Calculated properties

When C interstitial near the 4H-SiC(11-20)/nitrided SiO2 interface (d = 0.9 Å into 4H-SiC (interface 2), q = +2: 1 C + 2 Si bonded, q = -2: 4 Si bonded) is calculated with DFT-HSE06 (remark: one site in one model; the defect moves or rebonds away from this site), the integrated spin density in charge state +1 is 1 Bohr magnetons, the shortest interatomic distance from the C atom to a bonded neighbour, Si, charge state +1 is 1.845 Å, the IAO atomic charge of C for the defect in charge state +1 is -1.05 e and the Hirshfeld spin moment of the N atom carrying the most spin, charge state +1 is 0.47 Bohr magnetons.
When the Ti interstitial near the SiO2/Si(001) interface (model 2) (1.0 Å into the Si from interface 1, bonded to 3 O + 1 Si at charge +2, bonded to 3 O + 1 Si at charge -1) is calculated with DFT-HSE06 (remark: one site in one model), the integrated spin density in charge state +2 is 0.00 Bohr magnetons, the shortest interatomic distance from the Ti atom to a bonded neighbour, O, charge state +2 is 1.730 Å and the IAO atomic charge of Ti for the defect in charge state +2 is 1.38 e.